Computed values

Pt7Pd2 (space group P-31m) / PET-OMat-S (machine-learned potential) / B_0 227 GPa
trigonal Ge₅C (space group P3̄m1), point defect Cᵢ×, 36-atom cell / r2SCAN meta-GGA (remark: doubtful: the moment doesn't fit the electron count, so bands are partly filled on this k-mesh) / total magnetic moment per cell 0.625 μB / maximum local spin moment 0.318 μB
tetragonal Ni₄Co₃Mo (100) surface (space group I4/mmm), 5.2 Å film / HSE06 hybrid DFT / magnetization M 1.20 μB per atom
monoclinic Sn₃Hf₂S₉Se (space group Cm) / PET-MAD-S 1.6+D3(BJ) (machine-learned potential) / G_H 21.58 GPa / Hill-averaged Young's modulus 53.93 GPa / Poisson's ratio (Voigt–Reuss–Hill average) 0.250
tetragonal Au₄HfMg₃ (110) surface (space group P4/mmm), 6.9 Å film / DFT (PBEsol) / electronic DOS in a window of about ±0.2 eV centered on the Fermi energy 0.564 states/eV per atom
monoclinic KCl₂ (010) surface (space group C2/m), 4.3 Å film / HSE06 hybrid DFT / E_surf 0.22 J/m2
hexagonal GaAgSc (space group P6̄m2), point defect Pd_Ag, 8.33% Pd / HSE06 hybrid DFT / electronic DOS in a window of about ±0.4 eV centered on the Fermi energy 0.429 states/eV per atom
trigonal TiZr₂S₆ (space group P3̄m1), point defect V_Zr×, 36-atom cell / B3PW91 / theoretical largest gap near E_F 0.379 eV / theoretical E_gap (HOMO-LUMO) 0.000 eV
monoclinic Cs₅F₄Cl (space group C2/m), point defect Hᵢ×, 30-atom cell, from the pure elements / r2SCAN meta-GGA (remark: doubtful: it includes the strain energy of another functional's geometry) / formation enthalpy 3.56 eV
hexagonal Cu₂Au (space group P6₃/mmc), point defect Ag_Au, 25% Ag / HISS / electronic DOS in a window of about ±0.4 eV centered on the Fermi energy 0.221 states/eV per atom
trigonal V₂WTaS₈ (space group P3m1) / optB88-vdW / electronic DOS in a window of about ±0.4 eV centered on the Fermi energy 0.416 states/eV per atom / near-E_F spin polarization -14.63 % / maximum local spin moment 0.854 μB
MgYCu (space group P-62m) / r2SCAN meta-GGA / elastic constant C33 77.10 GPa / elastic constant C44 36.44 GPa / Poisson's ratio (Voigt–Reuss–Hill average) 0.339 / polycrystalline longitudinal sound velocity 4.519 km s⁻¹ / S-wave velocity of the polycrystalline material 2.229 km s⁻¹ / Debye temperature Θ_D from the average sound velocity 268.7 K
monoclinic TbHO₂ (010) surface (space group P2₁/m), 7.3 Å film / DFT (PBEsol) / film thickness (nucleus to nucleus) 7.242 Å / smallest interatomic separation 0.975 Å
tetragonal GaPd₇As₂Te₂ (space group I4/mmm), point defect I_Te, 1 in 4 / PET-OMat-S (machine-learned potential) / substitution energy 0.44 eV
trigonal IrMgSrO₆ (space group P312), point defect Srᵢ×, 27-atom cell, from the pure elements / LAK (remark: doubtful: it includes the strain energy of another functional's geometry) / formation enthalpy -5.79 eV
tetragonal NiCo₅Ir (100) surface (space group I4mm), 5.1 Å film / HSE06 hybrid DFT / theoretical band gap E_g 0.00 eV
Ti2MoPd (space group Fm-3m), (110) surface, 8.8 Å film / DFT (PBEsol) / E_surf 2.41 J/m2
tetragonal AlSb (aluminium antimonide) (space group P4₂/mnm), (100) facet, 7.5 Å film / r2SCAN meta-GGA / E_surf 0.21 J/m2
tetragonal Ru₄VGe₃ (100) surface (space group I4/mmm), 10.6 Å film / DFT (PBEsol) / work function 4.74 eV
trigonal Mn₂TiO₆ (101̄0) surface (space group P3̄1m), 8.3 Å film / HSE06 hybrid DFT (remark: not the ground state) / VBM depth below vacuum 6.81 eV
trigonal Zn₇CaO₈ (space group P3m1), point defect Li_Zn (site 1 of 3), 14.3% Li / PBEsol+D3(BJ) (remark: doubtful) / total magnetic moment per cell 0.006 μB / maximum local spin moment 0.001 μB
TiAl (space group I41/amd), (001) surface, 8.7 Å film / MS-B86bl (remark: doubtful: it includes the strain energy of another functional's geometry) / E_surf 1.74 J/m2
hexagonal GaSe (gallium monoselenide) (space group P6̄m2), point defect Ir_Ga (site 1 of 2), 1 in 16 / MGGAC (remark: doubtful) / total magnetic moment per cell 0.251 μB / maximum local spin moment 0.162 μB
trigonal CrLiRbO₄ (space group P31c), point defect V_Li×, 42-atom cell / r2SCAN+rVV10 / total magnetic moment per cell 1 μB / maximum local spin moment 0.071 μB